Computed values

formula	symmetry	case	theory	remark	result
NiSi2	Fm-3m	interstitial Ni	DFT (r2SCAN)	this method missed its lab check on diffusion in compounds; which defect holds an off-stoichiometry is unsure	activation energy for diffusion (formation + migration), stoichiometric crystal at 300 °C 4.55 eV
orthorhombic Ru₂Si	Pnma	silicon self-interstitial	RPBE	the same calculation in r2SCAN missed its lab check on diffusion in compounds; a lower path may exist	activation enthalpy for diffusion parallel to c, ΔH_f + ΔH_m, at stoichiometry and 300 °C 3.64 eV
single Si vacancy at the Si-terminated IrSi(011) surface (MnP type)	-	most stable termination, unreconstructed	RPBE	the same calculation in r2SCAN missed its lab check on pure metals' adatoms; the perfect crystal would probably distort at 0 K; the crystal distorts easily, so it may depend on the cell; may not be converged with the cell's size	activation energy Q for diffusion transverse to [100], formation plus migration, at exact stoichiometry and 300 °C 2.37 eV